{"formula": "bare α-quartz SiO2(0001), closed by siloxane bridges", "case": "reaction SiH(NMe2)3 → SiH(NMe2)2* + NMe2* (dissociative adsorption), 1.44 nm² cell", "xc": "RPBE//r2SCAN+rVV10", "remark": "r2SCAN+rVV10 missed its lab check on barriers; another bond may react more easily; may be largely strain", "backward energy barrier [eV]": 0.22}